DFT results

Calculations on Sn6Fe4Ca (I-42m) with r2SCAN yield a mean Bader basin volume (Ca) of 14.5 Å³, a mean Bader basin volume (Fe) of 13.9 Å³ and a mean Bader basin volume (Sn) of 25.7 Å³.
Calculations on Ca3Ir4Si4 (Immm) with r2SCAN yield a mean Bader charge (Ca) of 1.43 e, a mean Bader charge (Ir) of -1.81 e and a mean Bader charge (Si) of 0.73 e.
With r2SCAN, we obtain for YAg6Ge2 (P4/mmm) a reflectance (450 nm) of 47 %, a reflectance (550 nm) of 61 %, a reflectance (633 nm) of 65 % and a reflectance (650 nm) of 65 %.
Calculations on Co3Mn2Cr3O16 (Cm) with r²SCAN+U yield an electrons per atom (filled shells, Co 3d) of 6.9, a band centre from the valence band top (filled shells, Co 3d) of -4.21 eV, an electrons per atom (filled shells, Mn 3d) of 4.8, a band centre from the valence band top (filled shells, Mn 3d) of -4.66 eV, an electrons per atom (filled shells, Cr 3d) of 3.9 and a band centre from the valence band top (filled shells, Cr 3d) of -3.33 eV.
Calculations on IrSbS (P21/c) with HSE06 yield a calculated band gap of 1.36 eV.
With r²SCAN+rVV10, we obtain for TlCdGeBr5 (C2/c) an energy above hull of 79 meV/atom, a cohesive energy of 2.68 eV/atom, a density of 4.97 g/cm³ and a formation energy with spin-orbit coupling of -0.757 eV/atom.
Calculations on In2Ni3La (P-62m) with r2SCAN yield an electrons per atom (filled shells, In 5s) of 1.1, a band centre from the Fermi level (filled shells, In 5s) of -6.26 eV, an electrons per atom (filled shells, In 5p) of 2.3 and a band centre from the Fermi level (filled shells, In 5p) of -2.95 eV.
Calculations on Pb6S5 (C2/m) with r²SCAN+rVV10 yield a mean Bader basin volume (Pb) of 27.4 Å³ and a mean Bader basin volume (S) of 27.0 Å³.
With r²SCAN+rVV10, we obtain for KRbSe5 (Cm) an electron mass (at 17° from the normal to the bc plane) of 0.22 m_e, an electron mass (along b) of 1.7 m_e and an electron mass (at 17° from c) of 2.4 m_e.
Calculations on C9H18N4O6 (P1) with r²SCAN+rVV10 yield a bulk over shear modulus of 2.34, a longitudinal sound speed of 4.73 km/s, a transverse sound speed of 2.47 km/s, a mean sound speed of 2.76 km/s, a Debye temperature of 406 K and a minimum lattice thermal conductivity of 1.3 W/(m K).
Calculations on GaZnAsS (R3m) with r2SCAN yield a field gradient Vzz (Zn) of -2.71 ×10²¹ V/m², a field gradient's asymmetry (Zn) of 0.00, a quadrupole coupling size (Zn) of 8.00 MHz, a highest NQR line (Zn) of 2.40 MHz, a field gradient Vzz (Ga) of 5.71 ×10²¹ V/m² and a field gradient's asymmetry (Ga) of 0.00.
With r2SCAN, we obtain for BiLaBaO4 (Imma) an elastic constant (C11) of 126 GPa, an elastic constant (C12) of 65.9 GPa, an elastic constant (C13) of 82.3 GPa, an elastic constant (C22) of 145 GPa, an elastic constant (C23) of 88.4 GPa and an elastic constant (C33) of 111 GPa.
Calculations on Au9Hf (C2/m) with r2SCAN yield a volume of 17.8 Å³ per atom.
With r2SCAN, we obtain for Ga2Cu4Sr (I4/mcm) a volume of 16.2 Å³ per atom.
Calculations on Zr6CoSe2 (P-62m) with r2SCAN yield a unscreened plasma energy of free electrons of 3.16 eV, a least unscreened plasma energy over polarisations of 1.76 eV, a lowest plasmon of 11.69 eV, a plasmonic quality −ε1/ε2 at 633 nm of 0.06, a sunlight absorbed by an opaque piece of 41 % and a daylight through a 10 nm film of 22 %.
With r2SCAN, we obtain for V3P (P42/n) an elastic constant (C16) of -5.6 GPa.
Calculations on Al3Co2Y (P6/mmm) with r2SCAN yield a mean Bader basin volume (Y) of 15.2 Å³, a mean Bader basin volume (Co) of 23.4 Å³ and a mean Bader basin volume (Al) of 10.7 Å³.
Calculations on WBa3N4 (Pnma) with r2SCAN yield a hole mass (along b) of 2.1 m_e, a hole mass (along c) of 4.1 m_e and a hole mass (along a) of 6.1 m_e.
With r²SCAN+rVV10, we obtain for La6CP2 (P21/c) a mean Bader basin volume (La) of 28.9 Å³, a mean Bader basin volume (C) of 17.2 Å³ and a mean Bader basin volume (P) of 30.7 Å³.
With r2SCAN, we obtain for Cr2Mn3Ga (P4/mmm) a states at the Fermi level of 0.63 per eV per atom.
Calculations on C14H13BrN2OS (P-1) with r²SCAN+rVV10 yield a mean Bader basin volume (C) of 9.4 Å³, a mean Bader basin volume (H) of 6.0 Å³, a mean Bader basin volume (O) of 16.7 Å³, a mean Bader basin volume (N) of 13.4 Å³, a mean Bader basin volume (S) of 30.8 Å³ and a mean Bader basin volume (Br) of 37.4 Å³.
Calculations on Ti2AgGa3 (Imm2) with r2SCAN yield a mean Bader charge (Ti) of 1.16 e, a mean Bader charge (Ag) of -0.88 e and a mean Bader charge (Ga) of -0.48 e.
Calculations on Ag5Sc4Ca (P4/mmm) with r2SCAN yield a bulk modulus of 75 GPa.
Calculations on Ni2ThH2 (P6/mmm) with r2SCAN yield a mean Bader charge (Th) of 1.74 e, a mean Bader charge (Ni) of -0.46 e and a mean Bader charge (H) of -0.41 e.